First-principles data

cubic germanium monosulfide (GeS) (space group F-43m, cubic) by SCAN (remark: doubtful: it includes the strain energy of another functional's geometry) → total energy with respect to the NaCl-type structure 304.4 meV per atom
hexagonal germanium selenide (GeSe) (space group P63/mmc, hexagonal) by DFT (LDA) (remark: doubtful: it includes the strain energy of another functional's geometry) → total energy with respect to the NaCl-type structure 80.65 meV per atom
orthorhombic germanium telluride by r²SCAN+rVV10 (remark: doubtful: it includes the strain energy of another functional's geometry) → total energy with respect to the NaCl-type structure -2.06 meV per atom
hexagonal scandium nitride (ScN) (space group P-6m2, hexagonal) by rev-vdW-DF2 → total energy with respect to the NaCl-type structure 529.5 meV per atom
hexagonal aluminum nitride (AlN) (space group P-6m2, hexagonal) by PW91 (remark: doubtful: it includes the strain energy of another functional's geometry) → total energy with respect to the NaCl-type structure 655.4 meV per atom
LiCl (space group Pm-3m) by PBE+D3 (remark: doubtful: it includes the strain energy of another functional's geometry) → total energy with respect to the NaCl-type structure 288.1 meV per atom
cubic magnesium oxide (MgO) (space group Pm-3n, cubic) by rigid-ion Morse (force field) → total energy with respect to the NaCl-type structure 260.7 meV per atom
cubic cesium chloride (CsCl) (space group F-43m, cubic) by PBE+D4 (remark: doubtful: it includes the strain energy of another functional's geometry) → total energy with respect to the NaCl-type structure 117.9 meV per atom